First-principles data

| crystal | case | method | remark | result |
|---|---|---|---|---|
| 4H-SiC | hydrogen–carbon defect pair (H_i–C_i), lowest formation energy configuration for each q | HSE06 | not checked against measurements | thermodynamic transition level ε(0/-1) relative to the valence band maximum at a hydrostatic volumetric strain of -1.5% 2.578 eV; thermodynamic transition level ε(0/-1) relative to the valence band maximum at a hydrostatic volumetric strain of +1.5% 2.614 eV; thermodynamic transition level ε(0/-1) relative to the valence band maximum under -2% biaxial strain in the (001) plane 2.660 eV; thermodynamic transition level ε(0/-1) relative to the valence band maximum under +2% biaxial strain in the (001) plane 2.376 eV; ε(0/-1) − E_VBM for the lowest-energy orientation under [100] uniaxial stress at -1% strain 2.616 eV; ε(0/-1) − E_VBM for the lowest-energy orientation under [100] uniaxial stress at +1% strain 2.556 eV |
| clean amorphous InGaZnO4 surface | C atom (in C2H5; bonded to 2 H and C, and to In of the surface) of reacted InEt3 (split into C4H10In (on O) and C2H5 (on In)), areal coverage of 0.86 per square nanometer | HSE06 ΔSCF on r²SCAN+rVV10 geometries | not checked against measurements; one small patch, and a learned potential made the glass; other products may be lower | core-level C 1s binding-energy shift (relative to C bonded to 2 H, C and In in gaseous InEt3) 0.67 eV |